DFT results

| Formula | Symmetry | Functional | Result |
|---|---|---|---|
| PdTa2S4Se2 | C2/m | rVV10 | lowest optical phonon at the zone centre (negative if imaginary) 60.98 cm⁻¹ |
| ordered CaAuAs0.5P0.5 | P3m1 | PET-MAD-S 1.6 (machine-learned potential) | shear modulus (Hill average) 33.51 GPa; Young's modulus (Hill average) 86.27 GPa; elastic constant C11 148.6 GPa; elastic constant C12 70.79 GPa; elastic constant C13 31.45 GPa; elastic constant C33 84.38 GPa |